Formula & Symmetry & Method & Result \\
\hline
Cl$_{6}$HgKRu & No. 149 & r2SCAN+rVV10 & distance between the nearest ruthenium and chlorine atoms 2.36 Å; distance between the nearest mercury and chlorine atoms 2.69 Å; distance between the nearest potassium and chlorine atoms 3.06 Å \\
NbOBr$_{3}$ (niobium oxytribromide) & No. 113 & r2SCAN+rVV10 & distance between the nearest niobium and oxygen atoms 1.79 Å; distance between the nearest niobium and bromine atoms 2.44 Å \\
FrPa2F11 & Ibam & r²SCAN & distance between the nearest protactinium and fluorine atoms 2.07 Å; distance between the nearest francium and fluorine atoms 3.11 Å \\
Br$_{8}$In$_{3}$Na$_{3}$Pb & No. 166 & r2SCAN+rVV10 & distance between the nearest sodium and bromine atoms 2.96 Å; distance between the nearest lead and bromine atoms 3.03 Å; distance between the nearest indium and bromine atoms 3.29 Å \\